Calculated properties

DFT (PBEsol) run on Cu3Ni [Pm-3m] finished: average DOS within approximately ±0.2 eV of the Fermi level = 0.538 states/eV per atom, ⟨vF⟩ = 4.310 10⁵ m/s
hybrid DFT (HSE06) run on Zr4PdHg [P4/mmm] finished: atomic volume = 21.2 Å3/atom
DFT (LDA) run on ordered Si0.5Sn0.5 [P63mc] finished: calculated minimum vertical band gap = 0.562 eV
AK13 run on ordered BeMgSe1.5S0.5 [Cm] (remark: doubtful) finished: directional harmonic mean hole mass ⟨1/mh*⟩⁻¹ = 0.762 mₑ